DFT results

compound	symmetry	functional	remark	specific surface energy [J m⁻²]
TaY4N5 (31-2)	C2/m, No. 12	DFT (r2SCAN)	-	1.15
TiCdCu2Se4 (120)	Pmn2_1, No. 31	DFT (r2SCAN)	-	0.24
Zr13Mg4O30 (2-21)	P-1, No. 2	DFT (r2SCAN)	-	0.97
IrRhZr2GeTe (101)	Pmm2, No. 25	DFT (r2SCAN)	may be polar	1.56